Compound; Symmetry; Functional; Formation energy [eV per atom]
β-KSiH3; Pnma; r²SCAN+rVV10; -0.20